Calculations on CaMg2MnS4 in #139 with r²SCAN and HSE06 yield an εs of 22.7.
Calculations on defect chalcopyrite cadmium gallium telluride in #82 with r²SCAN and r²SCAN+rVV10 yield an εs of 11.4.
With r²SCAN+U and HSE06, we obtain for CaNiP2O7 in #2 an εs of 8.0.
Calculations on Cs3GeF7 in P4/mbm with r2SCAN yield an εs of 8.0.
With PBEsol+U, we obtain for manganese orthoborate (Mn3(BO3)2) in #58 an εs of 10.7.
Calculations on La2SiO4Se in Pbcm with r2SCAN yield an εs of 25.4.
Calculations on Tl2ZrS3 in #11 with r²SCAN and r²SCAN+rVV10 yield an εs of 27.2.
Calculations on Sr4Cu2O7 in #14 with r2SCAN yield an εs of 14.6.
With r²SCAN and r²SCAN+rVV10, we obtain for BaSc2Te4 in #62 an εs of 18.0.
Calculations on Bi2Ge2Te5 in #160 with r²SCAN and r²SCAN+rVV10 yield an εs of 57.8.
Calculations on corderoite (Hg3S2Cl2) with r²SCAN and r²SCAN+rVV10 yield an εs of 12.6.
With r²SCAN and r²SCAN+rVV10, we obtain for NaH6TeO6F in R3 an εs of 6.3.
Calculations on BaCaPdO3 in #12 with r2SCAN yield an εs of 16.4.
Calculations on MnAs2O6 in #162 with r²SCAN+U and HSE06 yield an εs of 11.1.
Calculations on NiAsO3 in #1 with r²SCAN+U and HSE06 yield an εs of 8.7.
Calculations on Mn2GaCrO6 in #1 with r²SCAN+U and HSE06 yield an εs of 13.1.
Calculations on Mg6Se5S in #12 with r2SCAN yield an εs of 17.1.
With r²SCAN and HSE06, we obtain for copper(II) selenite (CuSeO3) in #2 an εs of 6.5.
Calculations on potassium biselenite (KHSeO3) in #2 with r2SCAN yield an εs of 6.4.
Calculations on Cu2CrSe4 in P-42m with r²SCAN and r²SCAN+rVV10 yield an εs of 10.3.
Calculations on zirconium tungstate (ZrW2O8) in #31 with r2SCAN yield an εs of 10.2.
With r²SCAN+U and HSE06, we obtain for NiPdV2O8 in #164 an εs of 11.0.
Calculations on Sc6MoO12 in #148 with r2SCAN yield an εs of 40.3.
Calculations on Li2CaHfF8 in #82 with r2SCAN yield an εs of 7.5.